PET-OMat-S (machine-learned potential) run on Ga₂AlAu₃Se₆ in C2/m, no. 12 finished: bulk modulus = 53 GPa
PET-OMAD-S (machine-learned potential) run on IrKO₂ in P6₃/mmc, no. 194 finished: bulk modulus = 129 GPa
GFN1-xTB (tight binding) run on SnGeSi₄ in P3m1, no. 156 finished: bulk modulus = 74 GPa
BLYP run on BaSrF2 in R-3m finished: bulk modulus = 37 GPa
PBEsol run on W₂CaBaO₈ in I4̄, no. 82 finished: bulk modulus = 69 GPa
HSE06+D3(BJ) run on SnHf₂SSe₅ in P3m1, no. 156 finished: bulk modulus = 42 GPa
PBEsol run on NiIrLa in P6̄m2, no. 187 finished: bulk modulus = 125 GPa
PET-MAD-S 1.6 (machine-learned potential) run on Ga3AlAs2Sb2 in P3m1 finished: bulk modulus = 58 GPa